Co₂NiSi₃P₆ (C2), at 4 GPa | r2SCAN | d_max from P to its first coordination shell 2.241 Å | relative volume variation -3.030 %
CdLa2PbO6 (R3) | r2SCAN (remark: doubtful) | reciprocal of the direction-averaged inverse hole effective mass 1.847 mₑ
DyIrSi₃ (I4mm) | PET-OMat-S (machine-learned potential) | average volume per atom 17.2 Å³/atom
ZrTi4VN6 (P3m1) | PET-OMAD-S (machine-learned potential) | wavenumber of the lowest-lying optical phonon at the Brillouin zone centre (negative if imaginary) 111.2 1/cm
Sc4In2O (I4/mmm) | HSE06 | near-Fermi-level density of states (DOS, window half-width ≈ 0.2 eV) 0.204 states/eV per atom
ordered Au₂Sb₀.₅P₀.₅Bi (I4̄) | PBEsol | wavenumber of the lowest-lying optical phonon at the Brillouin zone centre (negative if imaginary) 16.59 1/cm
AgAlGeSeS3 (P1) | r2SCAN | ε(0) 8.4
In3GaP3As (Cm), -1.2% biaxial strain in the (001) plane | HSE06 | average volume per atom 24.6 Å³/atom
MgCd₂Zn₃O₆ (P3m1) | PET-MAD-S 1.6 (machine-learned potential) | average volume per atom 13.2 Å³/atom
SrTiN₂ (I4̄2d) | r2SCAN | reciprocal of the direction-averaged inverse hole effective mass 1.242 mₑ | highest Γ-point phonon frequency of the simulation cell 831.7 1/cm
CsCl-type PdAl, -1.2% isotropic strain within the (001) plane | HISS (remark: doubtful: the k-mesh, or the interpolation on it, may be too coarse) | average volume per atom 14.1 Å³/atom
CsSnFBr₂ (P2₁/m), at 3 GPa | HSE03+SOC (remark: without LO-TO splitting) | highest-frequency Γ mode without LO–TO splitting 446 1/cm
Rb₂TlGaSe₆ (Cm) | PBEsol | ΔEf -0.49 eV atom⁻¹
AlZr2Ti (P4/mmm) | PET-MAD-S 1.6 (machine-learned potential) | bulk modulus B 93 GPa
ScYPtGa (Amm2) | WC | ΔEf -0.92 eV atom⁻¹
WTi₄C₅ (P6̄m2) | AM05 | calculated band gap 0.00 eV
AgSbTe (C2/c) | PBEsol | effective mass of electrons 0.19 mₑ
V₂MoO₈ (Cmm2), ε_biax = +2% in the (001) plane, all other strains zero | mTASK | calculated band gap 1.73 eV
B4 MgSe, +2% isotropic strain within the (0001) plane | PBEsol+D3(BJ) | calculated band gap 2.40 eV; vs experimental value: unstrained MgSe (zincblende, F-43m): band gap 4.0 eV
GaTeH (P1̄) | rVV10 | a-axis length 4.177 Å | unit-cell parameter b 4.178 Å | lattice constant c 10.10 Å | density 4.314 g cm⁻³ | average nearest-neighbor distance 1.979 Å
NaAgH₃ (I4/mmm) | r2SCAN | near-Fermi-level density of states (DOS, window half-width ≈ 0.2 eV) 0.098 states/eV per atom
Mg₂SbN (R3̄m) | LDA | bulk modulus B 82 GPa
MgHfIr₂ (Fm3̄m) | TASK | near-Fermi-level density of states (DOS, window half-width ≈ 0.2 eV) 0.055 states/eV per atom
Y₅ScSe₃S₃ (Cm) | PBEsol | average volume per atom 21.3 Å³/atom
ordered Mg₁.₅Zn₀.₅GeO₃ (Pm) | r2SCAN+rVV10 | effective mass of electrons 0.49 mₑ
MgZn5CdSe7 (Cm) | r2SCAN+rVV10 | reciprocal of the direction-averaged inverse hole effective mass 0.367 mₑ
Al5N3P2 (R3m) | PBEsol | ΔEf -0.79 eV atom⁻¹
HfZrSe2Te2 (P-3m1) | HSE06+D3(BJ) | bulk modulus B 38 GPa
Ga₂AlB₂N₅ (Cm) | HSE06 (remark: doubtful) | reciprocal of the direction-averaged inverse hole effective mass 0.785 mₑ
MgZnSSe (Pmm2), -1% biaxial strain in the (001) plane | HSE12 | calculated band gap 3.52 eV
Sc₄PSe₃ (Pm3̄m), +1% isotropic strain within the (111) plane | r2SCAN | average volume per atom 20.1 Å³/atom
Si₂CGe (P4̄m2), -0.5% [100] uniaxial strain | HSE06 | average volume per atom 15.0 Å³/atom